Calculated properties

Cu(110) + 11.2 S/nm² (adsorbed on the bare surface) (in-plane supercell area: 0.72 nm2) was studied in r2SCAN+rVV10 (remark: a rebuilt layer, which a real surface needn't reach), where its number of broken back bonds in the cell equals 22. Within r2SCAN+rVV10, Mo(110), with half a layer of O in threefold hollows (2×1), after adsorbing 3.6 F per nm² (1.12 nm² cell) is found to have a number of broken back bonds in the cell of 0.0. a restructured amorphous Si3N4 surface bearing NH2 and NH following exchange of 0.9 NH2 per nm² for fluorine (in-plane supercell area: 1.16 nm2) was studied in r2SCAN+rVV10 (remark: one patch of a glass that a learned potential made), where its number of broken back bonds in the cell equals 0.0. S/NiAl(110) with 13.0 S atoms nm⁻² adsorbed on the originally clean surface (in-plane supercell area: 0.92 nm2) was studied in r2SCAN+rVV10 (remark: a rebuilt layer, which a real surface needn't reach), where its number of broken back bonds in the cell equals 30. H-covered amorphous InGaZnO4 (5.2 H/nm², initially bare) (in-plane supercell area: 1.16 nm2) was studied in r2SCAN+rVV10 (remark: a rebuilt layer, which a real surface needn't reach; one patch of a glass that a learned potential made), where its number of broken back bonds in the cell equals 7. Within r2SCAN+rVV10, Al(110) + 2.2 I/nm² (adsorbed on the bare surface) (in-plane supercell area: 0.90 nm2) is found to have a number of broken back bonds in the cell of 0.0. amorphous HfO2 with 6.7 OH/nm² after adsorption of 1.7 HF/nm² (in-plane supercell area: 1.20 nm2) was studied in r2SCAN+rVV10 (remark: a rebuilt layer, which a real surface needn't reach; one patch of a glass that a learned potential made), where its number of broken back bonds in the cell equals 3. Within r2SCAN+rVV10, low-quartz SiO2(0001), initially bare with surface Si-O-Si linkages, after 0.7 O per square nanometer are each substituted with 2 Cl (in-plane supercell area: 1.44 nm2) is found to have a number of broken back bonds in the cell of 0.0. F-substituted hydroxylated β-Ga2O3(010) (8.7 OH/nm² replaced, out of 5.8 terminal and 5.8 bridging OH/nm²) (in-plane supercell area: 1.37 nm2) was studied in r2SCAN+rVV10 (remark: a rebuilt layer, which a real surface needn't reach), where its number of broken back bonds in the cell equals 4. Within r2SCAN+rVV10, Ir(100) + 27.2 H/nm² (adsorbed on the bare surface) (in-plane supercell area: 1.18 nm2) is found to have a number of broken back bonds in the cell of 0.0. hydroxylated wurtzite ZnO(0001), with 5.6 bridging OH per nm², after replacing 0.9 OH per nm² by Br (1.08 nm² cell) was studied in r2SCAN+rVV10 (remark: a rebuilt layer, which a real surface needn't reach; the polar slab has an unscreened field), where its number of broken back bonds in the cell equals 2. Within r2SCAN+rVV10, H-terminated Si(111) (one H per top Si atom) with 2.6 H per nm² replaced by F (in-plane supercell area: 1.15 nm2) is found to have a number of broken back bonds in the cell of 0.0. NH2/NH3-terminated AlN(0001) (3:1, one ligand on every top Al) after HF adsorption at 6.0 nm⁻² (in-plane supercell area: 1.00 nm2) was studied in r2SCAN+rVV10 (remark: the polar slab has an unscreened field), where its number of broken back bonds in the cell equals 0.0. Cl-covered Ge(100) at 6.3 Cl atoms/nm², starting from the clean p(2×2) buckled-dimer surface (in-plane supercell area: 1.28 nm2) was studied in r2SCAN+rVV10, where its number of broken back bonds in the cell equals 0.0. hydroxylated α-Al2O3(0001) with 15.3 × 10¹⁴ bridging OH cm⁻², after replacing 10.2 × 10¹⁴ OH cm⁻² by F (in-plane supercell area: 1.37 nm2) was studied in r2SCAN+rVV10, where its number of broken back bonds in the cell equals 0.0. initially bare cubic TaN(100), after adsorbing 2.6 F per nm² (0.77 nm² cell) was studied in r2SCAN+rVV10 (remark: the starting surface has a lower form), where its number of broken back bonds in the cell equals 0.0.